Simulation summary

When an unsaturated bond on a Ge atom bonded to three other Ge atoms, close to the interface of SiO2 on Ge(001) (d_int = 1.0 Å (in Ge, from interface #2)) is calculated with HISS (remark: one site in one model; shallow levels aren't counted), the thermodynamically stable charge state with the Fermi level at the Ge valence band maximum is 0.00 e and the stable charge state at the Ge CBM is -1 e.
We ran DFT-r2SCAN on interstitial H near the Ge(001)/GeO2 interface (5.0 Å deep in the amorphous GeO2 measured from interface #1, number of O bonds 1 for charge +1 e and 1 for charge -1 e) (remark: one site in one model; shallow levels aren't counted; includes a wider rearrangement of the stack; the H stays a proton, with its electrons on the stack's own atoms; its depth differs with its charge) and found that its thermodynamically stable charge state with the Fermi level at the Ge valence band maximum is 1 e and its stable charge state at the Ge CBM is -1 e.